1. an adatom of Si on free-standing monolayer 2H-MoS2: hybrid DFT (HSE06) (remark: the carrier is lower when delocalised; such values missed their lab check) charge-state transition level (0/−) referenced to the VBM 2.56 eV, charge-state transition level (0/−) under the CBM -0.34 eV, (0/-1) charge transition level relative to the vacuum level -3.81 eV
2. 4H-SiC [No. 186], B_Si–V_Si complex, hh configuration (hexagonal Si site + hexagonal Si site), total magnetic moment 3 μB for q = -2 and 2 μB for q = -3, metastable configuration for q = -3: DD-r2SCAN (remark: the spin is unsure; the pair isn't bound at some charges) charge-state transition level (2−/3−) referenced to the VBM 2.88 eV, charge-state transition level (2−/3−) under the CBM 0.62 eV
3. Si, Ir_Si defect, ground-state structure at each charge state q: DD-r2SCAN (remark: the spin is unsure) charge-state transition level (0/−) referenced to the VBM 0.95 eV, d(E_T − E_V)/dp, 0/-1 level -7 meV/GPa, pressure coefficient of E_C − ε(0/-1) -10 meV/GPa; vs experiment: Si (Fd-3m): defect level below the conduction band 0.24 eV (for Ir, acceptor, substitutional, DLTS)
4. OH on Se's site in free-standing monolayer 1T-ZrSe2: rev-vdW-DF2 (remark: a shallow level, mostly set by the cell's size; depends on the cell's size; one charge is never the lowest in HSE06 (negative U); such values missed their lab check) charge-state transition level (+/0) referenced to the VBM 0.32 eV, charge-state transition level (+/0) under the CBM 0.14 eV, (+1/0) charge transition level relative to the vacuum level -5.44 eV
5. C-type Y₂O₃, Se_O defect: r2SCAN with HSE06 band edges (remark: an unsure finite-size correction; the carriers may be the host's own; a charge may not be stable; the host's gap may be too narrow) charge-state transition level (6+/4+) referenced to the VBM 0.57 eV, charge-state transition level (6+/4+) under the CBM 5.09 eV
6. corundum (Al₂O₃), Br_O defect, μ_tot(q = 0) = 1 μB, μ_tot(q = -1) = 0 μB: HISS (remark: one charge is never the lowest (negative U); this method missed its lab check) charge-state transition level (0/−) referenced to the VBM 8.07 eV, charge-state transition level (0/−) under the CBM 1.37 eV
7. amorphous AlN with one added Al atom, mean over the most stable site of each cell: DFT (r2SCAN) (remark: not checked against measurements; a learned potential made the glass; an electronic state is unsure; a charge between them is left out, as it didn't stay on the guest) charge-state transition level (3+/+) referenced to the VBM 1.32 eV
8. free-standing 2H-WSe₂ monolayer with an Se interstitial inside the layer: r2SCAN+rVV10 (remark: the same atoms are lower as another defect; such values missed their lab check) charge-state transition level (0/−) referenced to the VBM 1.63 eV, charge-state transition level (0/−) under the CBM 0.07 eV, (0/-1) charge transition level relative to the vacuum level -3.71 eV
9. zinc-blende SiGe [F-43m], Se on Si's site, an ordered alloy, in its lowest form at each charge: DD-r2SCAN (remark: not checked against measurements) charge-state transition level (+/0) referenced to the VBM 0.69 eV, d(E_T − E_V)/dp, +1/0 level -2 meV/GPa, pressure coefficient of E_C − ε(+1/0) -15 meV/GPa
10. 2V_S (adjacent, on opposite sides of the layer) in free-standing monolayer 1T-ZrS₂: rev-vdW-DF2 (remark: a shallow level, mostly set by the cell's size; depends on the cell's size; such values missed their lab check) charge-state transition level (2+/+) referenced to the VBM 0.62 eV, charge-state transition level (2+/+) under the CBM 0.52 eV, (+2/+1) charge transition level relative to the vacuum level -5.97 eV
11. β-Si₃N₄, C_Si–Hᵢ complex, μ_tot(q = -1) = 0 μB, μ_tot(q = -2) = 1 μB: DFT (r2SCAN) (remark: it has rearranged away from the named sites; one charge is never the lowest (negative U); this method missed its lab check) charge-state transition level (−/2−) referenced to the VBM 4.11 eV, charge-state transition level (−/2−) under the CBM 0.88 eV
12. Zn on Sn's site in free-standing monolayer 1T-SnS2: dielectric-dependent range-separated hybrid r2SCAN (remark: the same atoms are lower as another defect; one charge is never the lowest in HSE06 (negative U); such values missed their lab check) charge-state transition level (+/0) referenced to the VBM 0.86 eV, charge-state transition level (+/0) under the CBM 2.73 eV, (+1/0) charge transition level relative to the vacuum level -7.17 eV
13. antimony atom replacing molybdenum in a free-standing 2H-MoTe₂ monolayer: rev-vdW-DF2 (remark: such values missed their lab check) charge-state transition level (0/−) referenced to the VBM 0.60 eV, charge-state transition level (0/−) under the CBM 0.50 eV, (0/-1) charge transition level relative to the vacuum level -4.48 eV
14. cubic In₂O₃, Auᵢ defect: DD-RSH-CAM + a hydrogenic model with r2SCAN's band mass (remark: a lower state may be missing; spin-orbit coupling matters here, and is left out; less sure for a partly filled d or f shell; the host's gap may be too wide; this method missed its lab check) charge-state transition level (+/0) referenced to the VBM 3.65 eV, charge-state transition level (+/0) under the CBM 0.03 eV
15. C [No. 227], Zn_C defect: DD-RSH-CAM charge-state transition level (+/0) referenced to the VBM 1.25 eV, charge-state transition level (+/0) under the CBM 4.31 eV, charge-state transition level (0/−) referenced to the VBM 2.14 eV, charge-state transition level (0/−) under the CBM 3.42 eV, charge-state transition level (−/2−) referenced to the VBM 3.20 eV, charge-state transition level (−/2−) under the CBM 2.36 eV
16. vacancy of Hf beside a vacancy of S in free-standing monolayer 1T-HfS2: rev-vdW-DF2 (remark: such values missed their lab check) charge-state transition level (2+/0) referenced to the VBM 0.01 eV, charge-state transition level (2+/0) under the CBM 1.21 eV, (+2/0) charge transition level relative to the vacuum level -6.51 eV, charge-state transition level (0/2−) referenced to the VBM 1.02 eV, charge-state transition level (0/2−) under the CBM 0.20 eV, (0/-2) charge transition level relative to the vacuum level -5.50 eV